Simulation summary

HSE run on AlN (wurtzite), Sb content 25% of cation sites, zero external stress, random alloy modelled by one Al36Sb12N48 SQS finished: longitudinal acoustic velocity along c (open circuit) = 8.20 km s⁻¹
r2SCAN+rVV10 run on AlN (wurtzite), Ca content 8.33% and Ti content 8.33% of cation sites, (0001) film, biaxial strain ε = -1%, one quasi-random cation arrangement in an Al40Ca4Ti4N48 cell (remark: not checked against measurements) finished: longitudinal acoustic velocity along c (open circuit) = 10.13 km s⁻¹
r2SCAN+rVV10 run on wurtzite AlN with Mg on 8.33% of the cation sites and Hf on 8.33% of the cation sites, (0001) film at -2% biaxial strain, one quasi-random Al40Mg4Hf4N48 cell (remark: not checked against measurements) finished: longitudinal acoustic velocity along c (open circuit) = 9.58 km s⁻¹
r2SCAN+rVV10 run on GaN (wurtzite), La content 33.3% of cation sites, (0001) film, biaxial strain ε = +3%, one quasi-random cation arrangement in a Ga32La16N48 cell (remark: not checked against measurements) finished: longitudinal acoustic velocity along c (open circuit) = 5.89 km s⁻¹
r²SCAN run on wurtzite AlN with Ca on 4.17% of the cation sites and Ti on 4.17% of the cation sites, stress-free, one quasi-random Al44Ca2Ti2N48 cell finished: longitudinal acoustic velocity along c (open circuit) = 10.50 km s⁻¹
DFT-LDA run on AlN (wurtzite), B content 8.33% of cation sites, (0001) film, biaxial strain ε = +3%, one quasi-random cation arrangement in an Al44B4N48 cell (remark: not checked against measurements) finished: longitudinal acoustic velocity along c (open circuit) = 10.39 km s⁻¹
GGA-PBEsol run on wurtzite Al0.75Sc0.25N with Si on 6.25% of the cation sites and compensating vacancies on 2.08% of the cation sites, (0001) film at -3% biaxial strain, one quasi-random Al32Sc12Si3N48 cell (remark: not checked against measurements) finished: longitudinal acoustic velocity along c (open circuit) = 9.51 km s⁻¹
r2SCAN+rVV10 run on AlN (wurtzite), Ca content 16.7% and Si content 16.7% of cation sites, (0001) film, biaxial strain ε = -3%, one quasi-random cation arrangement in an Al32Ca8Si8N48 cell (remark: not checked against measurements) finished: longitudinal acoustic velocity along c (open circuit) = 10.18 km s⁻¹
GGA-PBEsol run on wurtzite AlN with Zn on 8.33% of the cation sites and Ti on 8.33% of the cation sites, (0001) film at +3% biaxial strain, one quasi-random Al40Zn4Ti4N48 cell (remark: not checked against measurements) finished: longitudinal acoustic velocity along c (open circuit) = 8.93 km s⁻¹
DFT-LDA run on AlN (wurtzite), La content 16.7% of cation sites, (0001) film, biaxial strain ε = +2%, one quasi-random cation arrangement in an Al40La8N48 cell (remark: not checked against measurements) finished: longitudinal acoustic velocity along c (open circuit) = 8.35 km s⁻¹
GGA-PBEsol run on aluminum-doped wurtzite Zn0.67Mg0.33O (8.33% of the cation sites) with 4.17% compensating cation vacancies, zero external stress, random alloy modelled by one Zn26Mg16Al4O48 SQS (remark: not checked against measurements) finished: longitudinal acoustic velocity along c (open circuit) = 6.38 km s⁻¹
HSE run on wurtzite Al0.75Sc0.25N with Be on 18.8% of the cation sites and compensating vacancies on 6.25% of the N sites, zero external stress, random alloy modelled by one Al27Sc12Be9N45 SQS finished: longitudinal acoustic velocity along c (open circuit) = 8.59 km s⁻¹